r²SCAN run on amorphous indium zinc oxide with an atomic In:Zn ratio of 1:1, O atom (neighbours Zn at 2.04 Å (which has 4 O), Zn at 2.05 Å (4 O), Zn at 2.07 Å (4 O), In at 2.07 Å (4 O); 2.31 Å from the defect) at an O vacancy (charge +2; the missing O was bonded to 2 In and 2 Zn; nearest metals In at 2.1 Å, In at 2.2 Å, Zn at 2.4 Å, Zn at 2.7 Å and Zn at 3.3 Å) (remark: such values missed their lab check; a learned potential made the glass) finished: electric quadrupole coupling constant C_Q of the O-17 nucleus = -4.22 MHz, electric field gradient asymmetry parameter = 0.18
harmonic transition-state theory on r2SCAN+rVV10//rev-vdW-DF2 run on Mo(CH2CHCHCH2)(CH2CHCCH2)* → Mo(CH2CHCHCH2)* + CH2CHCCH2* on Mo(110) precovered with 8.0 O atoms/nm², slab cell with a surface area of 1.12 nm² (remark: the same calculation in rev-vdW-DF2 missed its lab check on clean surfaces' barriers; the layer rearranges into a higher form than its reference, and a lower one may exist; DFT didn't follow the whole path) finished: base-10 logarithm of the forward reaction rate constant in s⁻¹ at 200 °C = -1.7, base-10 logarithm of the forward reaction rate constant in s⁻¹ at 300 °C = 0.9, base-10 logarithm of the forward reaction rate constant in s⁻¹ at 400 °C = 2.8, log10(k_rev/s⁻¹) at 300 °C, per site at unit coverages = 0.8
rev-vdW-DF2//r2SCAN+rVV10 run on bare IrO2(110), etch step *OH + *OH → *O + H2O(g) (H2O forming from OH and a neighbouring OH; once the site has reacted with 2 HCl), 1.20 nm² cell (remark: not checked against measurements; a better way to the gas may need less; a structure isn't fully relaxed; its electronic state is in doubt) finished: reaction energy of the product desorption step = 1.94 eV
HSE06-D3(BJ)//r2SCAN+rVV10 run on hydroxylated anatase TiO2(001) with 4.7 terminal OH/nm², reaction OH* + HCOOH → O2CH* + H2O (surface group's replacement), in-plane supercell area 1.28 nm² (remark: not checked against measurements; a higher saddle may lie on the way; the saddle covers only a later part of the step; the saddle covers only part of the step) finished: reverse reaction barrier relative to the adsorbed product state = -0.03 eV
rev-vdW-DF2 run on the reaction 3 Mo((CH3)3CN)2(N(CH3)2)2(g) + SiHCl3(g) → Mo3Si(s) + 6 CH3C(CH2)CH3(g) + 6 CH3NCH2(g) + 5 H2(g) + 3 N2(g) + 3 HCl(g) (remark: this method missed its lab check, putting depositions too far uphill) finished: reaction energy without zero-point or thermal corrections = 12.88 eV, ΔG_rxn (200 °C, each gas at 1 bar) = -2.76 eV, ΔG_rxn (300 °C, each gas at 1 bar) = -5.55 eV, ΔG_rxn (400 °C, each gas at 1 bar) = -8.34 eV
ωB97M-V/C-PCM//B3LYP-D4 run on oxidation of the Si-Si bond in the silicon cluster model Si(SiH3)3-SiH3 by aqueous H2O2/NH3, microsolvated by 3 additional waters, 1 M etchant with its components preassociated, oxidation via a stepwise route (remark: this method missed its lab check; the vibrations don't confirm a saddle) finished: Gibbs energy of activation Δ‡G for TS1 measured from the isolated reactants (formation of the Si-O bond, 25 °C) = 68.3 kJ mol⁻¹
rev-vdW-DF2 run on amorphous InGaZnO4 with 6.9 OH/nm², band of the bend of OH bonded to two Zn (mixed with the bend of OH bonded to Ga and In; the lower in wavenumber of 2 such; one mode per cell) at the reacting site after the step O-H* + AlMe3 → O-AlMe2* + CH4, 1.2 nm² per periodic cell (remark: not checked against measurements; one small patch, and a learned potential made the glass; the product may have lower forms) finished: out-of-plane IR intensity per cell = 0.0 km/mol
harmonic transition-state theory on optB88-vdW//rev-vdW-DF2 run on AlCl2* dissociation to AlCl* and Cl* on the Al/Co-terminated CoAl(110) surface at a preadsorbed P coverage of 5.5 nm⁻², slab cell with a surface area of 0.91 nm² (remark: the same calculation in rev-vdW-DF2 missed its lab check on clean surfaces' barriers; the program warned about an electronic state; the saddle has no imaginary mode on a rigid slab; the surface itself rearranges) finished: base-10 logarithm of the forward reaction rate constant in s⁻¹ at 200 °C = 1.2, base-10 logarithm of the forward reaction rate constant in s⁻¹ at 300 °C = 3.1, base-10 logarithm of the forward reaction rate constant in s⁻¹ at 400 °C = 4.5
DD-PBE0 on HSE06 geometries run on α-Al2O3, substitutional hafnium impurity at the aluminum site neighboring a substitutional magnesium impurity at the aluminum site (Hf_Al–Mg_Al), charge +1, spin 1/2, about C1 symmetry, nucleus: Al with 6 O at 1.81 to 2.00 Å, 1.84 Å from the atom with the most spin (remark: the isotropic part lacks core polarization) finished: a_iso(²⁷Al) = -30.3 MHz, ²⁷Al anisotropic hyperfine constant b (A∥ = a + 2b) = 1.01 MHz
ωB97X-D3(BJ) run on the gas-phase protolysis Pt(MeCp)(CH3)3 + CH3SH → Pt(CH3S)(MeCp)(CH3)2 + CH4 finished: interatomic distance R(Pt-S) of the newly created bond in the first product = 2.29 Å, Pt-S Mayer BO (bond formed, product 1) = 0.90, Hirshfeld partial charge on the Pt atom of the first product = 0.47 e, H-C distance (new bond, second product) = 1.10 Å, H-C Mayer BO (bond formed, product 2) = 1.00
RPBE//rev-vdW-DF2 run on the reaction CH3CH2I* → CH2CH2I* + H* on Ru(0001) precovered with 4.9 C2H5 per nm², 1.02 nm² cell (remark: an adsorbed state may be short-lived; the layer has a lower arrangement that the search missed; the barrier may be too high, as the path starts above the reactants' lowest state; the search may have missed a lower arrangement of the layer) finished: E_TS − E(separately adsorbed products) = 0.48 eV
DFT-LDA run on cation-codoped polar orthorhombic ZrO2 containing La (9.38% of cation sites) and V (9.38% of cation sites), zero pressure, single Zr26La3V3O64 SQS realization, uniform (no nucleation or domain walls) switching via Pbcm with through-plane O displacement past the cations (remark: not checked against measurements; the polar phase is strongly distorted) finished: polarisation switching barrier = 83.2 meV per formula unit, energy offset of the reversed-polarization state from the starting state, without dopant migration = 16.7 meV per formula unit, spontaneous polarisation along c, taken as half the switched charge = 78.5 μC/cm²
HSE run on wurtzite AlN (P63mc), substitutional zirconium impurity at the aluminum site neighboring a nitrogen vacancy (Zr_Al–V_N), charge -1, spin 1/2, about Cs symmetry, nucleus: Al with 3 N at 1.91 to 1.95 Å, 2.75 Å from the atom with the most spin (remark: the isotropic part lacks core polarization) finished: smallest-magnitude principal value of the ²⁷Al hyperfine tensor = -41.7 MHz, principal ²⁷Al hyperfine coupling of second-largest magnitude = -46.4 MHz, largest-magnitude principal value of the ²⁷Al hyperfine tensor = -51.7 MHz
transition-state theory on r2SCAN+rVV10 run on clean Ir(111), reaction RuO4 → RuO3* + O* (dissociative adsorption), in-plane supercell area 1.02 nm² (remark: this method missed its lab check on barriers; a barrierless path may exist; a lower path may exist) finished: log₁₀ of the first-order rate constant for reaction from the adsorbed state, in s⁻¹, at 100 °C = 7.9, log₁₀ of the first-order rate constant for reaction from the adsorbed state, in s⁻¹, at 200 °C = 9.0, log₁₀ of the first-order rate constant for reaction from the adsorbed state, in s⁻¹, at 300 °C = 9.7, log₁₀ of the first-order rate constant for reaction from the adsorbed state, in s⁻¹, at 400 °C = 10.2
rev-vdW-DF2 run on SiH3N(CH3)2* → SiH2N(CH3)2* + H* over RuSi(110) in the CsCl structure type, Ru/Si-terminated, carrying 4.1 N(CH3)2/nm², slab cell with a surface area of 0.97 nm² (remark: this method missed its lab check on clean surfaces' barriers; the surface itself rearranges; the layer rearranges into a higher form than its reference, and a lower one may exist; an earlier saddle may be higher) finished: apparent activation energy relative to the gas-phase reactant = -0.81 eV, difference in gas-referenced transition-state energy between the covered and clean surfaces (covered − clean) = 1.17 eV
optB88-vdW//rev-vdW-DF2 run on H adsorbed as a single atom on Rh(211) carrying 1.7 C5H4CH3 fragments/nm², slab cell with a surface area of 1.78 nm² (remark: the same calculation in rev-vdW-DF2 missed its lab check on clean surfaces; the layer has a lower arrangement that the search missed) finished: energy of formation from H2(g) = -0.57 eV
GGA-PBEsol run on (001)-oriented rock-salt MgO/ZnO superlattice, 3/1 periodicity in cation planes, stress-free P4/mmm structure, pseudocubic frame with a ≤ b (remark: not checked against measurements) finished: unit-cell dimension a = 4.228 Å, b-axis lattice constant = 4.228 Å, lattice parameter c = 4.222 Å, formula unit volume V_fu = 18.87 Å3
r²SCAN run on iridium interstitial in amorphous ZrSiO4, net charge +1, mean of the cells (remark: not checked against measurements; a learned potential made the glass) finished: overall barrier to travel 10 Å from the most stable position = 2.44 eV
ωB97M-V/C-PCM//B3LYP-D4 run on aqueous-phase oxidation of SiH2(OH)-GeH3 (a model cluster for SiGe) with H2SO5 at the Si-Ge bond, microsolvated by 3 additional waters, 1 M etchant with its components preassociated, oxidation via a stepwise route (remark: this method missed its lab check; no saddle was found, so a constrained structure stands in for it) finished: G_rel of the 1st TS (Si–O formation with 2-fold H transfer, 25 °C, separated reactants as reference) = 68.0 kJ mol⁻¹
TASK on r2SCAN geometries run on P-4m2 phase of InAlP2 in which beryllium substitutes for 12.5% of the indium atoms (1.4×10²¹ dopants per cm³), non-SOC calculation, ordered alloy host at its undoped r2SCAN lattice constants, periodic neutral impurity array (remark: not checked against measurements) finished: Fermi-surface band velocity as a fraction of the undoped band's, corrected for folding by the dopant superlattice = 1.01, Bloch spectral weight of the unfolded band at the Fermi level E_F = 96 %, Be-derived fraction of the band at the Fermi level E_F = 1.3 %, replaced-atom character of the undoped band at the Fermi surface = 2.1 %
HSE06 on r2SCAN geometries run on amorphous Ga2O3, O atom (bonded to 3 Ga; 3.10 Å from the defect) at an O vacancy with one H 2.3 Å away (charge -1; as H on metal; the missing O was bonded to 3 Ga; the metals nearest to the vacant site are Ga at 1.0 Å, Ga at 1.7 Å, Ga at 3.0 Å, Ga at 3.5 Å and Ga at 3.6 Å) (remark: such values missed their lab check; a learned potential made the glass; metals trap two of the electrons; includes a lasting rearrangement of the glass) finished: electric quadrupole coupling constant C_Q of the O-17 nucleus = 5.48 MHz
r2SCAN+rVV10 run on a shorted capacitor of polar (Pca21) ZrO2 (001) between Mo(110) electrodes, 8 cation planes thick, bcc Mo strained to fit the film, abrupt single-domain model, polarization counted from cubic fluorite, with 1 O added for each outermost cation at its top interface, polarized toward the top interface, planes counted from the interface that the polarization points away from (remark: not checked against measurements) finished: out-of-plane polar offset Δz(cation–anion) at cation plane 8 = 0.27 Å
r2SCAN+rVV10 run on Si44O66 model of amorphous SiOₓ with x = 1.5, reaction Si-O + NH3 → Si-NH2 + H-O of one molecule with one Si-O bond, at one 1.63 Å bond picked for a low transition state, with the attacked Si bonded to 3 O and 1 Si, and the leaving O to 2 Si at an angle of 157° to the bond, in the product (remark: the glass is a bond-switching model) finished: Si–O distance (attacked atom to leaving atom) = 2.88 Å, separation between the Si under attack and the incoming molecule's N = 1.73 Å, distance d(N–H) between the molecule's N and the H being transferred = 1.51 Å, r(leaving O···transferred H) = 1.03 Å
harmonic transition-state theory on rev-vdW-DF2 run on reaction AlH3(N(CH3)3)* → AlH2(N(CH3)3)* + H* on Al/Rh-terminated RhAl(110) precovered with 15.8 Rh per nm², slab cell with a surface area of 1.01 nm² (remark: this method missed its lab check on clean surfaces' barriers; an adsorbed state may be short-lived; it may split as it lands; may be too fast, as any rise to the separated fragments isn't counted) finished: base-10 logarithm of the forward reaction rate constant in s⁻¹ at 200 °C = 13.0, base-10 logarithm of the forward reaction rate constant in s⁻¹ at 300 °C = 13.0, base-10 logarithm of the forward reaction rate constant in s⁻¹ at 400 °C = 13.0
r²SCAN run on rock-salt MgO, substitutional palladium impurity at the magnesium site (Pd_Mg), total magnetic moment 0 μB for q = +2 and 1 μB for q = +1 (remark: the carrier changes its orbital on the way; from an extrapolated curve; such barriers missed their lab check, and real ones can be far lower) finished: classical barrier for electron capture at charge state +2 (configuration-coordinate diagram) = 2.09 eV
HISS run on beta-Si3N4 (P63/m), substitutional aluminum impurity at the silicon site neighboring a substitutional carbon impurity at the silicon site (Al_Si–C_Si), total magnetic moment 0 μB for q = -1 and 1 μB for q = -2 (remark: the pair isn't bound at some charges; from an extrapolated curve; such values missed their lab check) finished: structural relaxation energy of the q = -2 state from the atomic positions of the q = -1 state = 2.65 eV, mean number of phonons emitted (Huang–Rhys factor) on relaxing in charge state -2 from the charge -1 geometry = 60
harmonic transition-state theory on r2SCAN+rVV10//rev-vdW-DF2 run on reaction Ti(CH3)2Cp2* → Ti(CH3)Cp2* + CH3* on Si-terminated C54-TiSi2(111) precovered with 8.8 Cl per nm², slab cell with a surface area of 1.82 nm² (remark: the same calculation in rev-vdW-DF2 missed its lab check on clean surfaces' barriers; the surface itself rearranges; the layer rearranges into a lower form than its reference; the barrier may be far too high, as the path may not begin at the reactant's lowest pose; counts from the reactant's rearranged layer; the top may be too high, as its layer is in a higher form than the reactant's; may include a further rebuilding of the surface; no saddle, and the path may rise further; may be too fast, as any rise to the separated fragments isn't counted) finished: base-10 logarithm of the forward reaction rate constant in s⁻¹ at 200 °C = 4.3, base-10 logarithm of the forward reaction rate constant in s⁻¹ at 300 °C = 5.8, base-10 logarithm of the forward reaction rate constant in s⁻¹ at 400 °C = 6.9
HSE run on near-interface N_O in an a-Al2O3/a-InGaZnO4 stack, at a depth of 2.7 Å in amorphous InGaZnO4 from interface 2, with 1 Ga, 2 In and 1 Zn nearest neighbors (remark: one site in one model; a metastable level; includes a wider rearrangement of the stack; this method missed its lab check) finished: E_t − E_v (0/-1), a-InGaZnO4 = 1.29 eV, CTL (0/-1) depth below the a-InGaZnO4 CBM = 1.33 eV, E_t − E_v (0/-1), a-Al2O3 = 1.19 eV, CTL (0/-1) depth below the a-Al2O3 CBM = 4.25 eV
r²SCAN run on Ag (Fm-3m), dissolved Os (remark: this method missed its lab check on differences between solutes) finished: equilibrium activation energy for diffusion by the vacancy mechanism, relative to its most stable site = 2.15 eV
PBEsol on rescaled r2SCAN geometries run on intermetallic Cu2Al3 (P-3m1), freestanding (11-20) thin film (t = 0.82 nm), 4-layer slab finished: g(E_F), electronic density of states per atom at the Fermi level = 0.294 states/(eV atom)
DFT-LDA run on flat-constrained layered hexagonal Al0.75Sc0.25N with 8.33% As substitution on the anion sublattice, no applied stress, one SQS realization with cell contents Al36Sc12N44As4 (remark: not checked against measurements) finished: a-axis length = 3.435 Å, lattice constant c = 4.362 Å
ωB97M-V//ωB97X-D3(BJ) run on gaseous GaMe(hmds), name: (bis(trimethylsilyl)amido)(methyl)gallium (remark: not checked against measurements) finished: EA_ad = 1.60 eV